Within HSE06+D3(BJ), Sn substituting for Ga (site 1 of 3) in InGa3S4 in R3m (1 in 12) is found to have a computed gap between filled and empty levels of 0.000 eV.

Within PBEsol, V_O[0] in inverse perovskite rubidium auride oxide (periodic cell with 40 atoms) is found to have a computed gap between filled and empty levels of 0.000 eV.

Within HSE06, a vanadium atom occupying a tin lattice site in a sheet of titanium tin sulfide TiSn2S6 (x_V = 12.5%) is found to have a computed gap between filled and empty levels of 1.270 eV, a net spin moment of the cell of 1 μB and a largest spin moment on one atom of 1.062 μB.

Cu_Co (site 2 of 2) in calcium cobalt phosphide CaCo2P2 in P3221, No. 154 (1/12 substitution) was studied in BLYP, where its computed gap between filled and empty levels equals 0.000 eV.

As_i[0] in ordered In0.5Ga0.5As0.5Sb0.5 in Pmm2, No. 25 (periodic cell with 24 atoms) was studied in r2SCAN, where its computed gap between filled and empty levels equals 0.000 eV.

Te_Sb (site 1 of 7) in ordered In0.875Ga0.125As0.125Sb0.875 in Cm, No. 8 (1/21 substitution) was studied in HSE06, where its computed gap between filled and empty levels equals 0.000 eV.

As_P in olivine cobalt(III) phosphate (x_As = 25%) was studied in PBEsol+SOC (remark: not the ground state), where its computed gap between filled and empty levels equals 0.000 eV.

Sb_V in strontium vanadium oxide SrVO3 in P21/m, No. 11 (1/6 substitution) was studied in HSE06, where its computed gap between filled and empty levels equals 1.536 eV, its net spin moment of the cell equals 4 μB and its largest spin moment on one atom equals 0.794 μB.